Computed values

At the r2SCAN+rVV10 level, the band of the Si-H stretch of SiH bonded to two Ge and Si (one mode per cell) at the reacting site before the step Si-H* + MoO2Cl2 → Si-MoO2Cl* + HCl on dimerized 2×1 (100) surface of Si₀.₅Ge₀.₅ with one hydrogen atom chemisorbed on each dimer atom (1.2 nm² supercell) (remark: not checked against measurements; this method's intensities are noisy on Si and Ge, and weak ones by twofold or more; one random arrangement of the alloy) shows an integrated IR absorption intensity per cell, polarised along the surface normal of 17 km/mol.

At the DFT-PBEsol level, the band of the bend of OH bonded to Hf and Si (one mode per cell) at the reacting site before the step O-HfCl3* + H2O → O-HfCl2(OH)* + HCl (earlier: HfCl4 binds at O-H and loses Cl as HCl) on OH-terminated α-cristobalite SiO₂(101) with 4.9 single Si-OH groups per nm² (1.6 nm² supercell) (remark: not checked against measurements; rough, from few k-points) shows a total in-plane IR intensity per cell (both components added) of 120 km/mol.

According to DFT-PBEsol, the band of the rock of CH3 bonded to N (mixed with the rock of CH3 bonded to C; twist of CH2 bonded to C and N; the highest in wavenumber of 3 such; one mode per cell) at the reacting site after the step Hf(NEtMe)4 → Hf(NEtMe)3* + NEtMe* on bare β-Si3N4(0001) (1.5 nm² cell) (remark: not checked against measurements; the product may have lower forms) has an integrated IR absorption intensity per cell, polarised along the surface normal of 1.7 km/mol.

At the r2SCAN+rVV10 level, the band of the O-H stretch of OH bonded to two Al (one mode per cell) at the reacting site after the step O-H* + Hf(MeCp)2Me(OMe) → O-Hf(MeCp)2(OMe)* + CH4 on hydroxylated α-Al₂O₃(0001) surface with 15.3 bridging OH groups per nm² (1.4 nm² supercell) (remark: not checked against measurements; the product may have lower forms) shows an integrated IR absorption intensity per cell, polarised along the surface normal of 26 km/mol.

According to rev-vdW-DF2, the band of the bend of GeH bonded to Si (one mode per cell) at the reacting site after the step GeH3* → GeH* + H2(g) (at two bonded surface atoms (Si-GeH3 and Si-H)) on otherwise H-covered Si(110) (1.3 nm² cell) (remark: not checked against measurements; the product may have lower forms) has an integrated IR absorption intensity per cell, polarised along the surface normal of 1.5 km/mol.

According to DFT-PBEsol, the band of the Si-H stretch of SiH bonded to two Ge and Si (one mode per cell) at the reacting site after the step SiH4(g) → SiH3* + H* (at the two atoms of one dimer (bare Si and bare Si)) on clean Si0.25Ge0.75(001)-2×1 (2.5 nm² supercell) (remark: not checked against measurements; the product may have lower forms) has an integrated IR absorption intensity per cell, polarised along the surface normal of 10 km/mol.

According to r2SCAN+rVV10, the band of the Hf-Cl stretch of Cl bonded to two Hf (mixed with the skeletal bend at Hf bonded to Cl and six O; one mode per cell) at the reacting site after the step O-H* + HfCl4 → O-HfCl3* + HCl on HfO₂(001) (monoclinic, hydroxylated, 7.6 bridging OH/nm²) (1.1 nm² supercell) (remark: not checked against measurements; the product may have lower forms; less sure, as it couples to atoms that were held) has an integrated IR absorption intensity per cell, polarised along the surface normal of 3.1 km/mol.

According to DFT-PBEsol, the band of the bend of SiH bonded to two Ge (mixed with the bend of H bonded to two Si; the lower in wavenumber of 2 such; one mode per cell) at the reacting site after the step H* + H* → H2(g) (with both atoms from the first of two neighbouring top atoms that aren't dimerised (SiH-H and SiH-H); each site atom also has an outer H) on H-covered Ge(001)-2×1, with its top layer of Si (2.6 nm² supercell) (remark: not checked against measurements; the product may have lower forms; rough, from few k-points) has a total in-plane IR intensity per cell (both components added) of 160 km/mol.

According to rev-vdW-DF2, the band of the O-H stretch of OH bonded to Ga (3 modes per cell) on GaN(0001) surface with 75% of the surface Ga sites terminated by OH and 25% by H₂O (1.0 nm² supercell) (remark: not checked against measurements; the slab has an unscreened polarization field) has an integrated IR absorption intensity per cell, polarised along the surface normal of 19 km/mol.

According to DFT-PBEsol, the band of the antisymmetric N-H stretch of weakly hydrogen-bonded NH2 bonded to Al and Hf (one mode per cell) at the reacting site after the step N-H* + Hf(NEtMe)4 → N-Hf(NEtMe)3* + HNEtMe on AlN(101̄0) surface with each top-layer Al capped by one NH₂ and each top-layer N by one H (0.9 nm² supercell) (remark: not checked against measurements; the product may have lower forms; rough, from few k-points) has a total in-plane IR intensity per cell (both components added) of 110 km/mol.

According to r2SCAN+rVV10, the band of the antisymmetric Zn-O stretch of O bonded to four Zn (mixed with the skeletal bend at Zn bonded to two F and two O; skeletal bend at Zn bonded to F and three O; 8 modes per cell) on fluorinated wurtzite ZnO(10-10), with 11.9 F per nm² (1.3 nm² cell) (remark: not checked against measurements) has an integrated IR absorption intensity per cell, polarised along the surface normal of 100 km/mol.

At the DFT-PBEsol level, the band of the C-C stretch of CH bonded to two C (mixed with the C-C stretch of CH bonded to two C and Cu; the 2nd highest in wavenumber of 3 such; one mode per cell) at the reacting site after the step aniline → NHPh* + H* (aniline dissociates at a bond to H) on adsorbate-free Cu(111) (0.9 nm² supercell) (remark: not checked against measurements; the product may have lower forms) shows an integrated IR absorption intensity per cell, polarised along the surface normal of 0.0 km/mol.